We ran HSEsol on AlBe2GeN5Si (Cc) and found that its net moment is 0.00 μB per atom.